DFT results

HSE06@PBE predicts that the (100) ZnBaPF surface (P4/nmm, #129) (4.2 Å thin film) has an ionisation energy of 4.57 eV.